Simulation summary

Q: What does r2SCAN meta-GGA give for Pd3Cu2Ge in Cmmm (under uniaxial strain of -1% in the [010] direction)?
A: The average volume per atom is 14 Å3/atom.

Q: What does DFT-LDA give for KRbSnCl6 in P3m1 (remark: doubtful)?
A: The reciprocal of the direction-averaged inverse hole effective mass is 1.282 m_0.

Q: What does GFN1-xTB (tight binding) give for Be3MgSeTe3 in R3m (under uniaxial strain of -2.4% in the [0001] direction) (remark: without LO-TO splitting)?
A: The highest phonon wavenumber at q = 0 (without LO–TO splitting) is 671 cm-1.

Task: estimate the HSE06 hybrid DFT result for ordered GeS0.5Te0.5 in Cm.
Answer: calculated electronic band gap 0.9 eV

Q: What does TM give for Sn2Pb3Si3 in Cmm2 (biaxial ε∥ = +0.5%, (001) plane)?
A: The mean density of states in a window of roughly ±0.2 eV centred on EF is 0.164 states/eV per atom.

Task: estimate the HSE06 hybrid DFT result for Ru2Cu in R32 (constrained to the Ru2Pt lattice).
Answer: calculated electronic band gap 0.0 eV

Task: estimate the DFT (PBEsol) result for Fe9Al2Zn in P-3m1.
Answer: total magnetic moment per atom 1.7 μ_B/atom

Q: What does HSE06@PBE give for BaSrCaWO6 in I-4?
A: The calculated electronic band gap is 4.9 eV.

Q: What does DFT-LDA give for GaSb3STe5 in R3m (under an applied pressure of 1 GPa)?
A: The mean density of states in a window of roughly ±0.2 eV centred on EF is 0.157 states/eV per atom.

Q: What does PET-OMat-S (machine-learned potential) give for Ba2ZrS2Te2 in I4/mmm?
A: The ΔEf is -1.7 eV atom⁻¹.

Task: estimate the HLE17 result for Zn4SeS2Te in I-4 (biaxial ε∥ = +2%, (100) plane).
Answer: calculated minimum direct energy gap 2.334 eV

Q: What does SevenNet-l3i5 (machine-learned potential) give for Ga7P3As3Sb in R3m?
A: The ΔEf is -0.3 eV atom⁻¹.

Q: What does DFT (PBEsol) give for LiSrAs in P4/nmm?
A: The elastic stiffness constant C13 is 28.47 GPa, the elastic stiffness constant C33 is 56.87 GPa, the elastic stiffness constant C44 is 32.18 GPa, the Poisson's ratio (Voigt–Reuss–Hill average) is 0.210, the polycrystalline longitudinal elastic wave velocity vl is 4.502 km s⁻¹ and the vt (polycrystal) is 2.727 km s⁻¹.

Task: estimate the DFT (PBEsol) result for LaGaAsF in P4/nmm.
Answer: lowest Γ-point phonon frequency excluding acoustic modes (imaginary reported as negative) -74.75 cm-1

Task: estimate the MS-PBEl result for Ru4CuAl5 in P4/mmm (remark: doubtful: it includes the strain energy of another functional's geometry).
Answer: ΔEf -0.7 eV atom⁻¹

Task: estimate the r2SCAN meta-GGA result for ordered AlAs0.4P0.6 in R3m (biaxial ε∥ = -0.75%, (0001) plane).
Answer: static dielectric constant ε0 10

Task: estimate the PET-OMat-S (machine-learned potential) result for InAl2P2N in I-4m2.
Answer: Hill shear modulus 43.75 GPa, VRH-averaged elastic modulus E 113.2 GPa, elastic stiffness constant C11 164.3 GPa, elastic stiffness constant C12 52.73 GPa, elastic stiffness constant C13 72.14 GPa and elastic stiffness constant C33 109.7 GPa

Q: What does r2SCAN+rVV10 give for MnSeF in P3m1 ([11-20], [1-100] shear strain component = +0.75%)?
A: The average nearest-neighbor distance is 2.267 Å, the shortest center-to-vertex distance in the F coordination polyhedron is 2.150 Å and the maximum distance from F to its first-shell neighbors is 2.171 Å.

Task: estimate the HSE06 hybrid DFT result for Hf3TaC2N2 in P4/mmm (constrained to the Hf3ZrC2N2 lattice).
Answer: calculated electronic band gap 0.0 eV

Task: estimate the AM05 result for SnGe in P3m1.
Answer: average volume per atom 29 Å3/atom

Q: What does DFT (PBEsol) give for Ru5Pt in P-6m2?
A: The mean density of states in a window of roughly ±0.2 eV centred on EF is 0.908 states/eV per atom, the Hill shear modulus is 170.5 GPa, the VRH-averaged elastic modulus E is 437.0 GPa, the elastic stiffness constant C11 is 589.9 GPa, the elastic stiffness constant C12 is 206.8 GPa and the elastic stiffness constant C13 is 198.9 GPa.

Task: estimate the DFT (PBEsol) result for Mg2CdZnS4 in Amm2.
Answer: B0 62 GPa

Q: What does HSE06 hybrid DFT give for SrCr2C2 in I4/mmm?
A: The mean density of states in a window of roughly ±0.2 eV centred on EF is 0.229 states/eV per atom, the spin polarization near the Fermi level is 1.35 % and the maximum spin magnetic moment on a single atom is 2.275 μ_B.

Q: What does HISS give for CaMnCr4Se8 in F-43m (under uniaxial strain of +1% in the [111] direction)?
A: The calculated electronic band gap is 1.6 eV.

Task: estimate the vdW-DF2 result for SrCaIn2Sn8 in C2/m (remark: doubtful: it includes the strain energy of another functional's geometry).
Answer: alloy formation enthalpy from the Immm parent compounds SrInSn4 and CaInSn4 0.830 meV per atom

Q: What does DFT (PBEsol) give for Pb4CdS5 in I4?
A: The reciprocal of the direction-averaged inverse hole effective mass is 0.319 m_0, the Hill shear modulus is 26.77 GPa, the VRH-averaged elastic modulus E is 69.44 GPa, the elastic stiffness constant C11 is 118.8 GPa and the elastic stiffness constant C12 is 43.50 GPa.

Task: estimate the r2SCAN meta-GGA result for Pd2Si3 in P63/mmc.
Answer: ΔEf -0.3 eV atom⁻¹

Task: estimate the DFT (PBEsol) result for Tl2S in P-3m1 (on the lattice of Tl2Se).
Answer: lowest Γ-point phonon frequency excluding acoustic modes (imaginary reported as negative) 47.95 cm-1

Q: What does DFT-LDA give for L12 TiPt3?
A: The lowest Γ-point phonon frequency excluding acoustic modes (imaginary reported as negative) is 107.1 cm-1.

Q: What does HSE06 hybrid DFT give for W2VSi2Ge in Cmmm?
A: The mean density of states in a window of roughly ±0.2 eV centred on EF is 0.519 states/eV per atom.

Task: estimate the HSE06 hybrid DFT result for Cs2Na2HfTe4 in C222 (remark: without LO-TO splitting).
Answer: highest phonon wavenumber at q = 0 (without LO–TO splitting) 213 cm-1

Q: What does DFT (PBEsol) give for silver aluminum selenide in P3m1 (remark: without LO-TO splitting)?
A: The highest phonon wavenumber at q = 0 (without LO–TO splitting) is 360 cm-1.